crystal, system, theory, remark, result
"Si(111), with one H on each top Si atom", "etch step (*Si)GeBr3 + H(g) → *Si• + GeHBr3(g) (H• breaking the last Ge-Si back bond, from the Ge side), 1.15 nm² cell", r2SCAN+rVV10, this method missed its lab check on barriers; its electronic state is in doubt; semilocal DFT tends to lower or remove radicals' barriers; the saddle covers only a later part of the step; the saddle covers only part of the step, reverse barrier (from the adsorbed products) 0.74 eV
decomposition of surface-bound CH₂OH to surface-bound CH₂ and OH on silicon-terminated NiSi₂(111), -, rev-vdW-DF2, this method missed its lab check, activation barrier from the adsorbed reactant 0.82 eV